First-principles data

1. SmPdGe [Pnma], (201) surface: r2SCAN work function 3.4 eV
2. (001) SrAg₂GeTe₄ surface [I222]: r2SCAN work function 4.6 eV
3. (001) TiTaSb surface [I4/mmm]: r2SCAN work function 3.5 eV
4. (112) ThRhCd₂ surface [Cmcm]: r2SCAN work function 3.7 eV
5. HfTiZnN [P63mc], (10-10) surface: r2SCAN work function 3.6 eV
6. Y2SbSe [Pmmn], (010) surface: r2SCAN work function 3.1 eV
7. (116) D023 zirconium trialuminide surface [I4/mmm]: r2SCAN work function 4.2 eV [experiment: ZrAl3 (phase not stated): work function 3.31 eV (1400 K, approximate)]
8. β-MoB [Cmcm], (150) surface: r2SCAN+rVV10 work function 4.7 eV
9. (101̄2) TiCrAs₂ surface [P3̄m1]: r2SCAN work function 4.6 eV
10. (112̄) La₄MgTi₃O₁₂ surface [P1̄]: r2SCAN work function 2.8 eV
11. (112) SrAg₂Au₄ surface [I4/mmm]: r2SCAN work function 3.9 eV
12. (112) Zr₅N₂ surface [C2/c]: r2SCAN work function 3.8 eV
13. (103) Pd₃Pt₂ surface [I4/mmm]: PBEsol work function 5.3 eV
14. (210) Zr₃Cd₂O surface [P4₁32]: r2SCAN+rVV10 work function 3.6 eV
15. (211) Sr₃Hg₂ surface [P4/mbm]: r2SCAN work function 2.8 eV
16. (010) Y₃Cu₂Ga surface [Cmcm]: r2SCAN work function 3.1 eV
17. YSe5 [Cmcm], (011) surface: r2SCAN+rVV10 work function 5.4 eV
18. (101) Y₂C₂Te surface [C2/c]: r2SCAN work function 3.1 eV
19. Ti5VC3 [C2/m], (10-1) surface: r2SCAN work function 3.5 eV
20. (112) Mg₅NiPt₆ surface [Immm]: r2SCAN work function 4.2 eV
21. (010) NaHgIn₄ surface [Cmmm]: r2SCAN work function 2.9 eV
22. (111) GdRh surface [Pm3̄m]: r2SCAN work function 3.2 eV
23. HfZr5N5 [C2/m], (010) surface: r2SCAN work function 2.6 eV
24. (010) Sc₄HfN₅ surface [Immm]: r2SCAN work function 2.3 eV
25. (0001) Pt₂AuPb₄ surface [R3̄m]: r2SCAN work function 3.8 eV
26. (112̄0) Fe₃Co₂ surface [R3̄m]: r2SCAN work function 4.9 eV
27. (211) Pd₂AgBi surface [Fm3̄m]: r2SCAN work function 4.4 eV
28. (013) Mg₆GaGe₂ surface [Immm]: r2SCAN+rVV10 work function 3.7 eV
29. (100) Pd₅Al₆ surface [Immm]: r2SCAN work function 4.8 eV
30. Hf3C2O [C2/m], (310) surface: r2SCAN+rVV10 work function 2.6 eV
31. (101̄0) Au₆Cd₈Al surface [R3̄]: r2SCAN work function 4.4 eV
32. (011̄8) Ho₄BS₃ surface [R3̄m]: r2SCAN work function 2.8 eV